Simulation summary

amorphous indium gallium zinc oxide (In:Ga:Zn = 1:3:2 in atomic ratio) with interstitial hydrogen, mean over sites by HSE06 (relaxed in HSE06) (remark: a learned potential made the glass; probably too shallow; leaves out levels buried in the valence band, so may be too shallow) -> filled Kohn-Sham defect level of H relative to the conduction band minimum (CBM) in the -1 charge state -2.30 eV
hydrogen interstitial in low-density a-InGaZnO4 with a density of 5.24 g cm⁻³, mean over sites by HSE06 (remark: a learned potential made the glass; probably too shallow; leaves out levels buried in the valence band, so may be too shallow) -> filled Kohn-Sham defect level of H relative to the conduction band minimum (CBM) in the -1 charge state -2.08 eV
amorphous indium gallium zinc oxide (In:Ga:Zn = 1:4:1 in atomic ratio) with interstitial hydrogen, mean over sites by r²SCAN (remark: a learned potential made the glass; probably too shallow; leaves out levels buried in the valence band, so may be too shallow) -> filled Kohn-Sham defect level of H relative to the conduction band minimum (CBM) in the -1 charge state -1.49 eV
amorphous indium gallium zinc oxide (In:Ga:Zn = 2:2:1 in atomic ratio) with interstitial hydrogen, mean over 3 sites with 1 In around the site by HSE06 (remark: a learned potential made the glass; probably too shallow; leaves out levels buried in the valence band) -> filled Kohn-Sham defect level of H relative to the conduction band minimum (CBM) in the -1 charge state -2.14 eV
interstitial H in amorphous In-Ga-Zn oxide (In:Ga:Zn = 1:2:1), mean over sites by r²SCAN (remark: a learned potential made the glass; probably too shallow; leaves out levels buried in the valence band, so may be too shallow) -> filled Kohn-Sham defect level of H relative to the conduction band minimum (CBM) in the -1 charge state -1.35 eV
interstitial H in amorphous In-Ga-Zn oxide (In:Ga:Zn = 2:3:1), mean over sites by DD-PBE0 (remark: a learned potential made the glass; leaves out levels buried in the valence band, so may be too shallow) -> filled Kohn-Sham defect level of H relative to the conduction band minimum (CBM) in the -1 charge state -3.17 eV